the Bethe-Salpeter equation (on r2SCAN's bands) run on K2MgH4 [I4/mmm] finished: S1 exciton binding energy (BSE) = 0.852 eV, splitting between the lowest singlet and the lowest bright exciton = 111 meV, E(first non-dark singlet) − E(S1) = 111 meV, total oscillator strength of the first bright excitonic transition = 5.77 per nm³, oscillator strength f of the lowest-energy bright exciton, maximized over light polarization = 17.3 per nm³, ΔEST = 376.7 meV
the Bethe-Salpeter equation (on r2SCAN's bands) run on LiCeNH2 [Cmcm] finished: S1 exciton binding energy (BSE) = 0.395 eV, splitting between the lowest singlet and the lowest bright exciton = 5 meV, total oscillator strength of the first bright excitonic transition = 0.44 per nm³, oscillator strength f of the lowest-energy bright exciton, maximized over light polarization = 1.3 per nm³, ΔEST = 73.7 meV
the Bethe-Salpeter equation (on r2SCAN's bands) run on RbNaBaH4 [I4mm] finished: S1 exciton binding energy (BSE) = 0.741 eV, ΔEST = 357.1 meV
the Bethe-Salpeter equation (on r2SCAN's bands) run on Sr2NbO3N [Cmc21] finished: S1 exciton binding energy (BSE) = 0.356 eV, splitting between the lowest singlet and the lowest bright exciton = 0.000 meV, E(first non-dark singlet) − E(S1) = 0.000 meV, total oscillator strength of the first bright excitonic transition = 0.75 per nm³, oscillator strength f of the lowest-energy bright exciton, maximized over light polarization = 2.3 per nm³, ΔEST = 103.7 meV
the Bethe-Salpeter equation (on r2SCAN's bands) run on BaSeO3 (barium selenite) [R3m] finished: S1 exciton binding energy (BSE) = 0.336 eV, splitting between the lowest singlet and the lowest bright exciton = 0.000 meV, total oscillator strength of the first bright excitonic transition = 1.10 per nm³
the Bethe-Salpeter equation (on r2SCAN's bands) run on sodalite-type tetracalcium trialuminate, gap: G0W0 finished: S1 exciton binding energy (BSE) = 1.153 eV, splitting between the lowest singlet and the lowest bright exciton = 0.000 meV, E(first non-dark singlet) − E(S1) = 0.000 meV, total oscillator strength of the first bright excitonic transition = 0.76 per nm³, oscillator strength f of the lowest-energy bright exciton, maximized over light polarization = 0.8 per nm³, ΔEST = 212.9 meV
the Bethe-Salpeter equation (on r2SCAN's bands) run on K2H(NH2) [Cm] finished: S1 exciton binding energy (BSE) = 1.066 eV, splitting between the lowest singlet and the lowest bright exciton = 0.000 meV, total oscillator strength of the first bright excitonic transition = 1.59 per nm³, oscillator strength f of the lowest-energy bright exciton, maximized over light polarization = 4.8 per nm³, ΔEST = 393.8 meV
the Bethe-Salpeter equation (on r2SCAN's bands) run on Rb2KH2(BH4) [P3m1] finished: S1 exciton binding energy (BSE) = 1.334 eV, splitting between the lowest singlet and the lowest bright exciton = 0.000 meV, total oscillator strength of the first bright excitonic transition = 3.05 per nm³, oscillator strength f of the lowest-energy bright exciton, maximized over light polarization = 4.6 per nm³, ΔEST = 502.4 meV
the Bethe-Salpeter equation (on r2SCAN's bands) run on KIO3 [R-3], gap: HSE06 finished: S1 exciton binding energy (BSE) = 1.756 eV, splitting between the lowest singlet and the lowest bright exciton = 0.000 meV, E(first non-dark singlet) − E(S1) = 0.000 meV, total oscillator strength of the first bright excitonic transition = 1.33 per nm³, oscillator strength f of the lowest-energy bright exciton, maximized over light polarization = 2.0 per nm³, ΔEST = 834.9 meV
the Bethe-Salpeter equation (on r2SCAN's bands) run on Li2CuVS4 [P-42m], gap: HSE06 finished: S1 exciton binding energy (BSE) = 1.188 eV, splitting between the lowest singlet and the lowest bright exciton = 328 meV, E(first non-dark singlet) − E(S1) = 201 meV, total oscillator strength of the first bright excitonic transition = 0.11 per nm³, oscillator strength f of the lowest-energy bright exciton, maximized over light polarization = 0.2 per nm³, ΔEST = 120.3 meV
the Bethe-Salpeter equation (on r2SCAN's bands) run on TaI3F6 [C2] finished: S1 exciton binding energy (BSE) = 1.491 eV, splitting between the lowest singlet and the lowest bright exciton = 1243 meV, total oscillator strength of the first bright excitonic transition = 0.31 per nm³, ΔEST = 543.0 meV
the Bethe-Salpeter equation (on r2SCAN's bands) run on GeSiAs2O7 [P1], gap: G0W0 finished: S1 exciton binding energy (BSE) = 1.305 eV, splitting between the lowest singlet and the lowest bright exciton = 0.000 meV, E(first non-dark singlet) − E(S1) = 0.000 meV, total oscillator strength of the first bright excitonic transition = 2.17 per nm³, oscillator strength f of the lowest-energy bright exciton, maximized over light polarization = 6.5 per nm³, ΔEST = 1072.0 meV
the Bethe-Salpeter equation (on r2SCAN's bands) run on h-boron nitride [P63/mmc], gap: G0W0 finished: S1 exciton binding energy (BSE) = 0.484 eV, splitting between the lowest singlet and the lowest bright exciton = 11 meV, E(first non-dark singlet) − E(S1) = 11 meV, total oscillator strength of the first bright excitonic transition = 10.31 per nm³, oscillator strength f of the lowest-energy bright exciton, maximized over light polarization = 15.5 per nm³, ΔEST = 44.1 meV; vs lab value: exciton binding energy = 130 meV (hexagonal)
the Bethe-Salpeter equation (on r2SCAN's bands) run on Cs3H2(SH) [Pmm2] finished: S1 exciton binding energy (BSE) = 0.949 eV, splitting between the lowest singlet and the lowest bright exciton = 27 meV, E(first non-dark singlet) − E(S1) = 27 meV, total oscillator strength of the first bright excitonic transition = 0.46 per nm³, oscillator strength f of the lowest-energy bright exciton, maximized over light polarization = 1.4 per nm³, ΔEST = 307.9 meV
the Bethe-Salpeter equation (on r2SCAN's bands) run on Cs2KSbBr6 [Fm-3m] finished: S1 exciton binding energy (BSE) = 0.741 eV, splitting between the lowest singlet and the lowest bright exciton = 0.000 meV, total oscillator strength of the first bright excitonic transition = 2.08 per nm³, oscillator strength f of the lowest-energy bright exciton, maximized over light polarization = 2.1 per nm³, ΔEST = 920.3 meV
the Bethe-Salpeter equation (on r2SCAN's bands) run on BaZnO2 (barium zincate) [P3221] finished: S1 exciton binding energy (BSE) = 0.327 eV, splitting between the lowest singlet and the lowest bright exciton = 0.000 meV, E(first non-dark singlet) − E(S1) = 0.000 meV, total oscillator strength of the first bright excitonic transition = 0.86 per nm³, oscillator strength f of the lowest-energy bright exciton, maximized over light polarization = 1.3 per nm³, ΔEST = 60.5 meV
the Bethe-Salpeter equation (on r2SCAN's bands) run on GeOF2 [Cc] finished: S1 exciton binding energy (BSE) = 1.071 eV, splitting between the lowest singlet and the lowest bright exciton = 0.000 meV, total oscillator strength of the first bright excitonic transition = 0.13 per nm³, ΔEST = 313.9 meV
the Bethe-Salpeter equation (on r2SCAN's bands) run on CsNaBe2Cl6 [P1], gap: G0W0 finished: S1 exciton binding energy (BSE) = 1.055 eV, splitting between the lowest singlet and the lowest bright exciton = 0.000 meV, E(first non-dark singlet) − E(S1) = 0.000 meV, total oscillator strength of the first bright excitonic transition = 0.91 per nm³, oscillator strength f of the lowest-energy bright exciton, maximized over light polarization = 2.7 per nm³, ΔEST = 213.1 meV
the Bethe-Salpeter equation (on r2SCAN's bands) run on Rb5Ag3Cr4O16 [P-3m1] finished: S1 exciton binding energy (BSE) = 1.483 eV, E(first non-dark singlet) − E(S1) = 80 meV, ΔEST = 384.3 meV
the Bethe-Salpeter equation (on r2SCAN's bands) run on NaCdF3 [R3c] finished: S1 exciton binding energy (BSE) = 1.314 eV, splitting between the lowest singlet and the lowest bright exciton = 851 meV, ΔEST = 158.0 meV
the Bethe-Salpeter equation (on r2SCAN's bands) run on BaCa(O2)2 [C2/m] finished: S1 exciton binding energy (BSE) = 0.973 eV, ΔEST = 981.1 meV
the Bethe-Salpeter equation (on r2SCAN's bands) run on HBO2 (metaboric acid) [Cc], gap: G0W0 finished: S1 exciton binding energy (BSE) = 1.008 eV, splitting between the lowest singlet and the lowest bright exciton = 0.000 meV, total oscillator strength of the first bright excitonic transition = 1.38 per nm³, ΔEST = 180.5 meV
the Bethe-Salpeter equation (on r2SCAN's bands) run on BiGeNbO6 [P312] finished: S1 exciton binding energy (BSE) = 0.218 eV
the Bethe-Salpeter equation (on r2SCAN's bands) run on Ba2O(CN2) [R-3m] finished: S1 exciton binding energy (BSE) = 0.594 eV, splitting between the lowest singlet and the lowest bright exciton = 26 meV, total oscillator strength of the first bright excitonic transition = 0.66 per nm³
the Bethe-Salpeter equation (on r2SCAN's bands) run on alpha-lithium aluminum oxide [R-3m], gap: G0W0 finished: S1 exciton binding energy (BSE) = 0.779 eV, splitting between the lowest singlet and the lowest bright exciton = 0.000 meV, total oscillator strength of the first bright excitonic transition = 11.27 per nm³, ΔEST = 277.7 meV
the Bethe-Salpeter equation (on r2SCAN's bands) run on Rb2PtCl6 [Fm-3m] finished: S1 exciton binding energy (BSE) = 1.718 eV, ΔEST = 332.9 meV
the Bethe-Salpeter equation (on r2SCAN's bands) run on Na2Ba3Te2F4 [I4/mmm] finished: S1 exciton binding energy (BSE) = 0.485 eV, splitting between the lowest singlet and the lowest bright exciton = 137 meV, total oscillator strength of the first bright excitonic transition = 2.78 per nm³, ΔEST = 69.3 meV
the Bethe-Salpeter equation (on r2SCAN's bands) run on RbClO4 (rubidium perchlorate) [F-43m], gap: G0W0 finished: S1 exciton binding energy (BSE) = 2.073 eV, splitting between the lowest singlet and the lowest bright exciton = 969 meV, total oscillator strength of the first bright excitonic transition = 2.85 per nm³, oscillator strength f of the lowest-energy bright exciton, maximized over light polarization = 2.9 per nm³, ΔEST = 681.7 meV
the Bethe-Salpeter equation (on r2SCAN's bands) run on K2HfS2F2 [C2/m] finished: S1 exciton binding energy (BSE) = 0.920 eV, splitting between the lowest singlet and the lowest bright exciton = 0.000 meV, E(first non-dark singlet) − E(S1) = 0.000 meV, total oscillator strength of the first bright excitonic transition = 1.99 per nm³, oscillator strength f of the lowest-energy bright exciton, maximized over light polarization = 6.0 per nm³, ΔEST = 125.8 meV
the Bethe-Salpeter equation (on r2SCAN's bands) run on Ti2O3(OH)2·2H2O [C2/m] finished: S1 exciton binding energy (BSE) = 1.360 eV, splitting between the lowest singlet and the lowest bright exciton = 83 meV, E(first non-dark singlet) − E(S1) = 83 meV, total oscillator strength of the first bright excitonic transition = 1.37 per nm³, oscillator strength f of the lowest-energy bright exciton, maximized over light polarization = 4.1 per nm³, ΔEST = 260.4 meV
the Bethe-Salpeter equation (on r2SCAN's bands) run on Li4ZnO3 [Imm2] finished: S1 exciton binding energy (BSE) = 0.814 eV, splitting between the lowest singlet and the lowest bright exciton = 0.000 meV, total oscillator strength of the first bright excitonic transition = 1.58 per nm³, oscillator strength f of the lowest-energy bright exciton, maximized over light polarization = 4.7 per nm³, ΔEST = 184.2 meV
the Bethe-Salpeter equation (on r2SCAN's bands) run on ordered Na0.5Li1.5S [P21/m] finished: S1 exciton binding energy (BSE) = 0.378 eV, splitting between the lowest singlet and the lowest bright exciton = 0.000 meV, E(first non-dark singlet) − E(S1) = 0.000 meV, total oscillator strength of the first bright excitonic transition = 2.81 per nm³, oscillator strength f of the lowest-energy bright exciton, maximized over light polarization = 8.4 per nm³